First-principles data

r²SCAN with a full core hole gives an O atom (neighbours Ga at 1.80 Å (which has 4 O), Ga at 1.83 Å (4 O), Ga at 1.92 Å (5 O)) in a-Ga2O3 (sample 5, generated by quenching, no defect introduced, smeared by 1 eV, energy axis anchored to the peak position measured for ZnO) (remark: not checked against measurements; a learned potential made the glass) an O K-edge XANES peak height (absolute cross section, peak 1 of 4) of 1.12 Mb, an oxygen K-edge photoabsorption cross section at peak 2 of 4 of 0.87 Mb, a photoabsorption cross-section σ at the 3rd of 4 O K-edge peaks of 0.93 Mb and an O K-edge XAS peak cross-section (peak 4 of 4) of 0.47 Mb.